Computed values

Crystal	Symmetry	Case	Theory	Result	experiment
Mn$_{5}$As$_{4}$ (manganese arsenide)	Cmc2$_{1}$, No. 36	(130) slab	r2SCAN	surface energy 0.86 J/m²	-
MgZn$_{2}$P$_{2}$ (magnesium zinc phosphide)	P$\bar{3}$m1, No. 164	-	r2SCAN+rVV10	lattice thermal conductivity along a at 300 K by the Boltzmann equation in r2SCAN 4.35 W/(m K); lattice thermal conductivity along b at 300 K by the Boltzmann equation in r2SCAN 4.35 W/(m K); lattice thermal conductivity along c at 300 K by the Boltzmann equation in r2SCAN 3.06 W/(m K); free path beyond which half of the heat is carried at 300 K by the Boltzmann equation in r2SCAN 22.7 nm; mean lattice thermal conductivity with one isotope of each element at 300 K by the Boltzmann equation in r2SCAN 3.98 W/(m K); share of the heat-carrying phonons' scattering that is by four-phonon collisions at 300 K by the Boltzmann equation in r2SCAN 10.0 %	-
MnCo$_{6}$As$_{4}$ (manganese cobalt arsenide)	P$\bar{6}$m2, No. 187	-	r2SCAN	formation energy -0.13 eV per atom	-
ZnAl2Se4	I-4	-	r2SCAN	density 4.27 g/cm³; energy above competing phases -30 meV/atom; cohesive energy 3.67 eV/atom	density = 4.37 g/cm³ (chalcopyrite type)
Er$_{2}$CuSe (erbium copper selenide)	Cmcm, No. 63	-	phonons alone in r2SCAN, at 300 K	mean free path of electrons at 300 K in r2SCAN, with any correction for spin-orbit coupling 5.2 nm; phonon-limited resistivity at 300 K 48.03 μΩ cm	-
Sc-In-Al compound Sc$_{2}$InAl	Fm$\bar{3}$m, No. 225	(110) slab	r2SCAN	work function 3.80 eV	-
SrSc$_{2}$Se$_{4}$ (strontium scandium selenide)	Fd$\bar{3}$m, No. 227	-	r2SCAN, without spin-orbit coupling, at 300 K	density-of-states mass of the electrons 1.17 mₑ; density-of-states mass of the holes 15.76 mₑ	-
MnAl12	Im-3	-	r2SCAN, with independent particles	film's extinction coefficient k at 248 nm 3.25; film's refractive index n at 248 nm 0.67	-